First-principles data

Calculations on an O substitutional on C in 4H-silicon carbide (4H structure, neutral off-center O_C(h) at 1 × 10²⁰ cm⁻³, direction-averaged) with PBEsol (partly with r²SCAN force constants) + T-matrix and Boltzmann transport (remark: the same calculation in r2SCAN missed its lab check; from a small supercell, whose images affect the defect strongly) yield a κL at 200 K of 250 W/m·K, a κL at 400 K of 119 W/m·K and a κL at 600 K of 82.9 W/m·K. With HSE06 (partly with r²SCAN force constants) + T-matrix and Boltzmann transport, we obtain for a Nb substitutional on Ge in zinc-blende GeSi (modeled as ordered, net defect charge -1 e, 2S = 2, defects at 1 × 10²⁶ m⁻³, scattering by free carriers omitted) (remark: the same calculation in r2SCAN missed its lab check on dopants that give free carriers; leaves out scattering by the defect's spin or reorientation; from a small supercell, whose images affect the defect strongly; the real, disordered material conducts heat much less well) a κL at 200 K of 69.4 W/m·K, a κL at 400 K of 40.8 W/m·K and a κL at 600 K of 30.7 W/m·K.